Simulation summary

1. Nb4GaC2Sb (P-6m2, No. 187): r²SCAN atomic volume 15 Å³/atom
2. Ba4In3Ge (Pmm2, No. 25): r²SCAN atomic volume 40 Å³/atom
3. Ti3AuZn2 (P4/mmm, No. 123): r²SCAN atomic volume 16 Å³/atom
4. K2ThBr2Cl4 (I4/mmm, No. 139): r2SCAN+rVV10 atomic volume 32 Å³/atom
5. Ca2Fe(BO3)2 (P-1, No. 2): r2SCAN+U atomic volume 11 Å³/atom
6. K4Tb3ErSe8 (R-3m, No. 166): r2SCAN+rVV10 atomic volume 28 Å³/atom
7. Pt12AuIn3 (P4/mmm, No. 123): r²SCAN atomic volume 16 Å³/atom
8. Mn2Ni5Zn2 (C2/m, No. 12): r²SCAN atomic volume 12 Å³/atom
9. NiRh3Se8 (C2/m, No. 12): r2SCAN+rVV10 atomic volume 19 Å³/atom
10. Ba3Cu2Ge4 (C2/m): r²SCAN atomic volume 27 Å³/atom
11. ZrP2S6 (Fdd2, No. 43): r2SCAN+rVV10 atomic volume 26 Å³/atom
12. Ni2IrSi (Fmmm, No. 69): r²SCAN atomic volume 12 Å³/atom